Simulation summary

Within CCSD(T)//ωB97X-D3(BJ), the gas-phase proton-transfer reaction RuHCl3 + H2 → RuH2Cl2 + HCl (remark: the same calculation in ωB97M-V missed its lab check on transition metals' reaction enthalpies; a ground state's spin is unsure) is found to have a ΔH_rxn at 298 K of -10.1 kJ/mol.
Within rev-vdW-DF2, TaI5(ads) → TaI4(ads) + I(ads) on Al-terminated Al3Ta(110), C2H5-precovered at 5.0 nm⁻² (1.4 nm² cell) (remark: this method missed its lab check on clean surfaces' barriers; the layer rearranges into a higher form than its reference, and a lower one may exist) is found to have an activation energy from the adsorbed reactant of 0.38 eV.